Calculated properties

With PBEsol on r2SCAN geometries, we obtain for an Na atom inserted into amorphous HfSiO$_4$ (charge state +1, averaged over cells) (remark: not checked against measurements; a learned potential made the glass; a lower path may be missing) a barrier to migrate 10 Å from its lowest site of 1.46 eV.
With r2SCAN meta-GGA, we obtain for interstitial Br in TiSi in Pnma (most stable configuration, Br on the site of a displaced Si atom, 5 Ti and 2 Si neighboring Br, host Si left off lattice positions) a shortest Br-Ti distance of 2.32 Å, a shortest Br-Si distance of 2.86 Å and a distance of Br from the nearest ideal Si site (a vacated one) of 0.55 Å.
Calculations on the second intermediate in the aqueous oxidation of the Si-Si bond of SiF3-SiH2F (a cluster model of silicon) by HO2⁻ (3 further explicit waters, etchant at 1 mol/L, multistep oxidation; at this point: with the bond whole) with B3LYP-D4/C-PCM yield a Si-Si distance (bond to the leaving group) of 2.363 Å.
With r2SCAN+rVV10, we obtain for the band of the bend of OH bonded to Si (mixed with the Si-O stretch of OH bonded to Si; motion of the slab's own bonds; the higher in wavenumber of 2 such; one mode per cell) at the reacting site after the step O-H* + HfCl4 → O-HfCl3* + HCl on a-SiO$_2$ with 4.1 surface OH sites per nm² (supercell cross-section 1.5 nm²) (remark: not checked against measurements; one small patch, and a learned potential made the glass; the product may have lower forms) an infrared intensity (per cell, field normal to the surface) of 28 km/mol.
With optB88-vdW//rev-vdW-DF2, we obtain for CH$_3$C(CH$_3$)NCHCH(ads) on Ni$_2$Al$_3$(10$\bar{1}$1) with Al termination (remark: the same calculation in rev-vdW-DF2 missed its lab check) a formation energy (against CH4(g), NH3(g) and H2(g)) of 3.53 eV.
Calculations on the gas-phase ion-pair formation e⁻ + TaCl4(Me-amd) → TaCl3(Me-amd)⁺ + Cl⁻ + e⁻ (Me-amd: N,N'-dimethylacetamidinato) with B2GP-PLYP-D3(BJ)//ωB97X-D3(BJ) (remark: not checked against measurements) yield a thermochemical threshold energy at 0 K of 6.33 eV.
With r2SCAN ΔSCF on r2SCAN+rVV10 geometries, we obtain for an N atom (in C4H13N2Si; bonded to 2 C and Si) of the adsorbed product of the step SiH(NMe2)3 → SiH(NMe2)2* + NMe2* on bare TiN(100) (coverage 0.86 per nm²) (remark: its lab check passed, but had no case like this; the program warned about the relaxation's electronic state; the product may have lower forms; the hole is probably overscreened in this small cell) a core-level N 1s binding energy (from the Fermi level, calibrated to one measured line) of 399.05 eV, a core-level N 1s binding-energy shift (relative to the substrate's own line) of 1.83 eV and a final-state (screening) part of the N 1s shift (relative to the substrate's own line) of 1.97 eV.
With r2SCAN+rVV10, we obtain for the Au(111)/Al$_{0.67}$Sc$_{0.33}$N(0001)/Pt(111) capacitor, listed top to bottom, with wurtzite Al$_{0.67}$Sc$_{0.33}$N, short-circuited (8 cation planes thick, ordered alloy with zigzag chains of the rarer cation, fcc Pt and fcc Au strained to fit the film, abrupt single-domain model, polarized away from the top interface, at the interface that the polarization points away from) (remark: not checked against measurements) an areal density of contacts from the film's N to the electrode's Au of 7.2 per nm², a shortest length of contacts from the film's N to the electrode's Au of 2.20 Å, a mean length of contacts from the film's N to the electrode's Au of 2.21 Å, an areal density of contacts from the film's Sc to the electrode's Au of 3.6 per nm², a shortest length of contacts from the film's Sc to the electrode's Au of 2.90 Å and a mean length of contacts from the film's Sc to the electrode's Au of 2.90 Å.
Calculations on an isolated Bi atom adsorbed at the B-type ledge of Rh(111) (triangular microfacet geometry) with transition-state theory on PBEsol (remark: the same calculation in r2SCAN+rVV10 missed its lab check on barriers; the prefactor is assumed, and may be tenfold off) yield a rate per path of descending the step by exchange (25 °C) of 7.8 s⁻¹, a rate per path of descending the step by exchange (100 °C) of 1400 s⁻¹, a rate per path of descending the step by exchange (250 °C) of 540000 s⁻¹ and a rate per path of descending the step by exchange (400 °C) of 1.4e+07 s⁻¹.
With rev-vdW-DF2, we obtain for a parallel bilayer of CdI2-type ZnBr2 on GaSe sliding from AbbA BcA to AbbA CaB stacking (atomic planes listed from the bottom, A/B/C for anions, layers strained to share one in-plane unit cell) (remark: not checked against measurements; sensitive to the choice of valence shells) an interlayer binding energy (in AbbA BcA stacking) of 14.32 meV/Å², a sliding barrier (out of AbbA BcA stacking) of 12.66 meV per unit cell, a sliding barrier per area (out of AbbA BcA stacking) of 1.030 meV/Å², a sliding barrier (out of AbbA CaB stacking) of 11.52 meV per unit cell and a peak interlayer shear stress (out of AbbA BcA stacking) of 229 MPa.
Calculations on Si3Ge (P-4m2) with Mn on 2.08% of the Si sites (7.5×10²⁰ cm⁻³) (ordered alloy, periodic array of neutral dopants, site beside 2 Si and 2 Ge, at the undoped r2SCAN lattice, site symmetry mm2, no spin-orbit coupling) with r2SCAN meta-GGA (remark: not checked against measurements; another form is close in energy, and other methods may prefer it; its carriers are neither clearly free nor bound; the valence band edge is ill-defined) yield a shift on doping of the fourth-lowest level into which the valence band edge splits (majority spin) of 0.580 eV and a spectral weight of the fourth-lowest level into which the valence band edge splits (majority spin) of 21 %.
With BEEF-vdW on rev-vdW-DF2 geometries, we obtain for an ordered monolayer of the sulfonic acid C18H38O3S (R-SO3H → RSO3* + H*, R = octadecyl, H* on a surface anion) on bare hexagonal La2O3(0001) (remark: not checked against measurements; a small difference, which magnifies errors; at one density or more, includes a rearrangement of the surface) a reaction energy per added molecule (on going from 2.99 to 3.74 per nm², negative if favourable) of -3.7 eV and a reaction energy per added molecule (on going from 3.74 to 4.99 per nm², negative if favourable) of 3.6 eV.
With HSE06-D3(BJ)//r2SCAN+rVV10 with a ωB97M-V cluster correction, we obtain for the etch step (*Ge)SiF3 + HF(g) + H2O(g) → *GeH + H2O(g) + SiF4(g) (HF breaking the last Si-Ge back bond, with H2O as the proton's relay) on Ge(111) surface with each topmost Ge atom bonded to one H atom (supercell cross-section 1.25 nm²) (remark: not checked against measurements) a co-adsorption energy of both molecules before reaction (negative if bound) of -0.71 eV.
With r2SCAN ΔSCF, we obtain for an As dopant on a Si site adjacent to a C-on-Si antisite defect in 4H-SiC (4H polytype, charge +1, on the Si site with 4 C at 1.88 to 1.89 Å, atom: C with 4 C at 1.67 to 1.68 Å, part of the defect) (remark: such values missed their lab check) a core-level C 1s binding-energy shift (relative to the mean over C's sites in the perfect crystal) of 3.90 eV, an initial-state part of the C 1s shift (relative to the mean over C's sites in the perfect crystal) of 4.09 eV and a final-state (screening) part of the C 1s shift (relative to the mean over C's sites in the perfect crystal) of -0.19 eV.
With TASK, we obtain for an O vacancy with added 2 H near the interface of SiO2 on the polar faces of GaN (2.5 Å into the amorphous SiO2 from interface 1, the Ga face, (0001), of GaN against SiO2) (remark: one site in one model; shallow levels aren't counted; the passivant doesn't stay bonded at the defect; the defect moves or rebonds away from this site) a stable charge with the Fermi level at the VBM of GaN of 4 e and a stable charge with the Fermi level at the CBM of GaN of 0.00 e.
Calculations on the elementary step CH$_3$* + O* → CH$_2$* + OH* on Ir(100) with harmonic transition-state theory on optB88-vdW//rev-vdW-DF2 (remark: the same calculation in rev-vdW-DF2 missed its lab check on barriers; a lower minimum lies just before the saddle) yield a log10 of the forward rate constant in s⁻¹ (200 °C, per site at unit coverages) of 5.2, a log10 of the forward rate constant in s⁻¹ (300 °C, per site at unit coverages) of 6.5 and a log10 of the forward rate constant in s⁻¹ (400 °C, per site at unit coverages) of 7.5.
Calculations on the gas-phase addition of N$_2$H$_4$ to CrO$_2$Cl$_2$ to form CrO(NH$_2$NH)(OH)Cl$_2$ with ωB97M-V//ωB97X-D3(BJ) (remark: not checked against measurements; spin-contaminated; hybrids probably favor this open-shell state too much) yield a reaction enthalpy at 298 K of -135.3 kJ/mol, a Gibbs energy of reaction at 100 °C and 1 bar of -76.8 kJ/mol, a Gibbs energy of reaction at 200 °C and 1 bar of -61.3 kJ/mol, a Gibbs energy of reaction at 300 °C and 1 bar of -46.1 kJ/mol and a Gibbs energy of reaction at 400 °C and 1 bar of -31.2 kJ/mol.
With HSE06 on r2SCAN geometries, we obtain for an O atom (bonded to 1 Ga and 2 Zn at 1.79 to 2.00 Å) in non-crystalline Ga-Zn oxide of metal composition Ga:Zn = 2:1 (undefected host, quenched structure no. 3) (remark: such values missed their lab check; a learned potential made the glass; the sign means little, as η is near 1) a quadrupole coupling C_Q of ¹⁷O of -4.68 MHz.
With TASK, we obtain for a regular Si-Si bond with added H and F near the interface of Si4O5N2 on Si(001) (1.0 Å into the Si from interface 1) (remark: one site in one model; shallow levels aren't counted) a stable charge across the gap of Si of 0.00 e.
With transition-state theory with Eckart tunneling on r2SCAN-D4//ωB97X-D3(BJ), we obtain for the gas-phase oxidative addition IrH(PF3)3 + CH3OH → IrH2(CH3O)(PF3)3 (remark: the same calculation in ωB97M-V missed its lab check on rates; in ωB97M-V at 300 °C it's limited by the product's own Gibbs energy, so only an upper bound; a species has a lower, rearranged form; needs a change of spin, so may be far slower; may be far slower at low pressure; a path in another spin may be far faster; strong spin-orbit coupling is left out; a species is a high-lying triplet, not what would really form) a log10 of the rate constant in cm³ molecule⁻¹ s⁻¹ (100 °C, singlet path, high-pressure limit) of -43.3, a log10 of the rate constant in cm³ molecule⁻¹ s⁻¹ (200 °C, singlet path, high-pressure limit) of -37.0, a log10 of the rate constant in cm³ molecule⁻¹ s⁻¹ (300 °C, singlet path, high-pressure limit) of -32.8 and a log10 of the rate constant in cm³ molecule⁻¹ s⁻¹ (400 °C, singlet path, high-pressure limit) of -29.9.
With r2SCAN meta-GGA, we obtain for S trapped at a vacancy of C in TaC in Fm-3m (remark: not checked against measurements; the small cell strains the interstitial, raising its energy) a log10 of the vacancies per host atom needed to trap half of the S (100 °C) of -78.8, a log10 of the vacancies per host atom needed to trap half of the S (400 °C) of -43.3 and a log10 of the vacancies per host atom needed to trap half of the S (800 °C) of -26.9.
Calculations on an O atom (neighbours Ga at 1.85 Å (which has 4 O), Ga at 1.98 Å (4 O), In at 2.13 Å (6 O); 3.9 Å from the defect) at an O vacancy holding one H (charge 0; as H on metal; the missing O was bonded to 4 Ga; nearest metals Ga at 1.7 Å, Ga at 2.0 Å, Ga at 2.1 Å, Ga at 2.1 Å and Ga at 3.3 Å) in non-crystalline In-Ga oxide of metal composition In:Ga = 1:2 with LAK on r2SCAN geometries (remark: not checked against measurements; a learned potential made the glass; this form is never the stable one in HSE06) yield an isotropic ¹⁷O hyperfine coupling of -70.1 MHz, a principal ¹⁷O hyperfine value (smallest in size) of -58.6 MHz, a principal ¹⁷O hyperfine value (middle in size) of -58.9 MHz and a principal ¹⁷O hyperfine value (largest in size) of -92.9 MHz.
With rev-vdW-DF2, we obtain for the band of the rock of CH3 bonded to Mg and Si (mixed with the rock of CH3 bonded to Si; the lower in wavenumber of 2 such; 2 modes per cell) at the reacting site after the step SiMe3(NMe2) → SiMe3* + NMe2* on bare MgO(100) (supercell cross-section 1.4 nm²) (remark: such values missed their lab check in r2SCAN+rVV10; the product may have lower forms) a harmonic wavenumber (intensity-weighted mean) of 682 cm-1.
With ωB97M-V/SMD//B3LYP-D4, we obtain for the formation of H$_2$O and GeCl(SiH$_3$)$_3$ from HCl and Ge(OH)(SiH$_3$)$_3$ in aqueous solution (purely implicit solvation in pure water, undissociated molecules at 1 M) (remark: checked against only a few measurements) a Gibbs energy of reaction at 25 °C of -62.6 kJ/mol and an electronic energy of reaction of -77.8 kJ/mol.
With HSE06 on r2SCAN geometries, we obtain for a Zn atom (neighbours O at 1.83, 1.88 and 1.89 Å; nearest metal Zn at 2.99 Å; 2.62 Å from the defect) at an O vacancy (charge +2; the missing O was bonded to 4 Zn; nearest metals Zn at 2.1 Å, Zn at 2.6 Å, Zn at 2.8 Å, Zn at 2.9 Å and Ga at 3.5 Å) in amorphous 1:3:6 indium-gallium-zinc oxide (remark: such values missed their lab check; a learned potential made the glass) a quadrupole coupling C_Q of ⁶⁷Zn of 59.0 MHz and a field-gradient asymmetry η of 0.18.
With r2SCAN on HSE06 geometries, we obtain for a Ga dopant on a Hf site adjacent to a W dopant on a Hf site in HfZrO$_4$ in Pc (polar orthorhombic phase, Hf and Zr in alternate (001) planes, charge 0, spin 1/2, about C1 symmetry, nucleus: Ga with 6 O at 1.93 to 2.25 Å, part of the defect, 3.71 Å from the atom with the most spin) a quadrupole coupling eQVzz/h of ⁶⁹Ga of 9.23 MHz and a net spin on the atom (in its Voronoi cell) of 0.000 electrons.
Calculations on the loss of one H atom from adsorbed CH$_3$OH to the Mo(321) surface, leaving CH$_2$OH* and H*, at a CH$_2$CHCH$_2$ precoverage of 2.7 per nm² (cell cross-section 1.11 nm^2) with rev-vdW-DF2 (remark: not checked against measurements) yield a reaction energy (each species adsorbed separately) of -0.56 eV.
Calculations on gaseous P(NEt2)2(OH) (name: bis(diethylamino)(hydroxy)phosphine) with binary-encounter-Bethe (BEB) theory on G0W0 levels//ωB97X-D3(BJ) (remark: not checked against measurements) yield an electron energy at the peak of the ionization cross section of 74 eV.
With r2SCAN on r2SCAN+rVV10 geometries, we obtain for the reaction Si-C + CH3OH → Si-OCH3 + H-C of one molecule with one Si-C bond in SiCO glass without hydrogen (carbon content 9 at.%, represented by Si$_{42}$C$_{10}$O$_{64}$) (attack at Si bearing 3 O and 1 C, at one 1.94 Å bond selected for a low-energy TS, leaving C attached to 4 Si with its other bonds at 106°, 110° and 114° to this one) (remark: the same calculation in r2SCAN+rVV10 missed its lab check on reaction energies; the glass is a bond-switching model) a reaction energy (from the free gas and the empty glass, negative if favourable) of -0.95 eV.
Calculations on interstitial S in Al in Fm$\bar{3}$m (p(S$_2$) = 1 bar, compound formation neglected) with RPBE on rescaled r2SCAN geometries (remark: not checked against measurements) yield a log10 of the solubility in S atoms per host atom (100 °C) of -23.6, a log10 of the solubility in S atoms per host atom (400 °C) of -15.2 and a log10 of the solubility in S atoms per host atom (800 °C) of -11.2.
Calculations on one impact of a neutral 25 eV Ar atom on Si(111) fully capped with H on top Si sites, 7.8 nm⁻² of which have been exchanged for F (0° incidence (along the normal), aimed 0.1 Å from the top Si atom, passing an F 1.6 Å above the top at 0.10 Å and an Si at the top at 0.10 Å, slab temperature 0 K) with r2SCAN molecular dynamics (remark: not checked against measurements; one trajectory, not a mean) yield a kinetic energy of the reflected Ar of 0.44 eV, a share of its energy that the reflected Ar keeps of 1.8 %, an exit angle of the reflected Ar (from the normal) of 36 degrees and a scattering angle of the reflected Ar (from its incident direction) of 144 degrees.
With r2SCAN+rVV10, we obtain for a vacuum-separated ZrO$_2$ (111) slab containing 6 cation planes and constructed from the non-centrosymmetric orthorhombic structure (space group Pca2_1) (polar axis c, with 1 × (OH⁻ added on the positive face and H⁺ added on the negative face), doped with 1 Al for Zr and 1 interstitial H per 46 Å² cell, dopants in the outermost cation layer at the polarization's negative face) (remark: not checked against measurements; includes a lasting rearrangement of the host) a mean effective coordination number of Al of 4.9, a mean bond length of Al of 1.839 Å, a mean Bader charge of Al of 2.50 e, a shortest distance from Al to H of 2.53 Å and a mean change in the bond vectors far from the dopants of 0.01 Å.